We ran HSE06 on RaCoP2O7 (P-1) and found that its computed least direct gap is 4.97 eV and its computed band gap with spin-orbit coupling is 4.94 eV.